Calculated properties

SiO2(101) (α-cristobalite, single SiOH: 4.9 nm⁻²), surface O atom (bonded to H and Si, and to Ga of the adsorbate; donating an H bond to O; 0.1 Å below the adsorbate-free surface's top heavy atom) beside the adsorbed product of the step Ga-O-H* + Hf(NMe2)4 → Ga-O-Hf(NMe2)3* + HNMe2 (earlier: GaMe3 binds at O-H and loses Me as CH4, then H2O replaces the grafted group's Me with OH, releasing CH4 (twice)), adsorbate coverage of 0.61 per nm² by r2SCAN ΔSCF on r2SCAN+rVV10 geometries (remark: its lab check passed, but had no case like this; the product may have lower forms) → binding energy Eb of the oxygen 1s level with respect to the vacuum level of the surface without adsorbates (calibrated to one measured line) 539.59 eV, binding energy offset of the oxygen 1s photoemission peak from the substrate's own peak 1.62 eV, O 1s CLS in the initial-state approximation, relative to the substrate peak 1.61 eV, final-state component of the O 1s CLS (referenced to the substrate line) 0.01 eV